Calculations on Ti₅Os (Cmmm) with DFT (r2SCAN) yield a width of the hyperbolic range of photon energy of 0.00 eV, a chroma C* of 2, a lightness L* of 78, a redness a* of 1, a yellowness b* of -2 and a least plasma energy over polarisations of 2.97 eV.
Calculations on Cu₁₁Mn₁₃O₃₂ (R32) with r2SCAN+U yield a net moment of 0.50 μB per atom.
With phonons alone in r2SCAN, at 300 K, we obtain for Nd3ZnO (Cmcm) a mean free path of electrons at 300 K in r2SCAN, with any correction for spin-orbit coupling of 2.6 nm and a phonon-limited resistivity at 300 K in r2SCAN, with any correction for spin-orbit coupling of 91.34 μΩ cm.
Calculations on the HfTi₂N(13-1) surface (C2/m) with DFT (r2SCAN) yield a work function of 4.06 eV.
With DFT (r2SCAN), we obtain for Ba₂ScSbO₆ (Fm-3m) a density of 6.42 g/cm³, an energy above competing phases of -125 meV/atom and a cohesive energy of 5.70 eV/atom. In experiments on Ba2ScSbO6 (tetragonal), the density is 6.54 g/cm³.
Calculations on HgCd₂Te₃ (Cmc2₁) with r2SCAN+rVV10 yield a lattice thermal conductivity in its best direction at 300 K by the Boltzmann equation in r2SCAN of 0.98 W/(m K).
With r2SCAN with the coupling to phonons, we obtain for ScZr₂Bi (Cmcm) a Sommerfeld coefficient γ in r2SCAN of 13.48 mJ/(mol K²).
Calculations on silver tetrachloroaluminate (I-4) with hybrid DFT (HSE06) yield a calculated band gap of 5.17 eV.
With hybrid DFT (HSE06), we obtain for Mg2SnS4 (Pnma) a calculated least direct gap of 3.25 eV and a calculated band gap with spin-orbit coupling of 3.23 eV. Experimentally, Mg2SnS4 (Pnma) has a band gap of 2.05 eV (orthorhombic, approximate).
Calculations on MgAl₂SiN₄ (Pmn2₁) (temperature: 300) with r2SCAN+rVV10 yield a lattice thermal conductivity in its best direction at 300 K by the Boltzmann equation in r2SCAN of 109.76 W/(m K), a mean lattice thermal conductivity with one isotope of each element at 300 K by the Boltzmann equation in r2SCAN of 110.38 W/(m K), a share of the heat-carrying phonons' scattering that is by four-phonon collisions at 300 K by the Boltzmann equation in r2SCAN of 2.0 %, a free path beyond which half of the heat is carried at 300 K by the Boltzmann equation in r2SCAN of 270.2 nm, a lattice thermal conductivity along a at 300 K by the Boltzmann equation in r2SCAN of 105.41 W/(m K) and a lattice thermal conductivity along b at 300 K by the Boltzmann equation in r2SCAN of 101.59 W/(m K).
Calculations on ZnBe₃Se₄ (P-43m) with DFT (r2SCAN) yield a lattice thermal conductivity along a at 300 K by the Boltzmann equation in r2SCAN of 28.81 W/(m K), a lattice thermal conductivity along b at 300 K by the Boltzmann equation in r2SCAN of 28.81 W/(m K), a lattice thermal conductivity along c at 300 K by the Boltzmann equation in r2SCAN of 28.81 W/(m K), a free path beyond which half of the heat is carried at 300 K by the Boltzmann equation in r2SCAN of 166.9 nm, a mean lattice thermal conductivity with one isotope of each element at 300 K by the Boltzmann equation in r2SCAN of 33.06 W/(m K) and a share of the heat-carrying phonons' scattering that is by four-phonon collisions in r2SCAN at 300 K of 6.11 %.
Calculations on Li₂ZrS₃ (C2/m) with r2SCAN+D4 yield a bulk modulus of 52 GPa.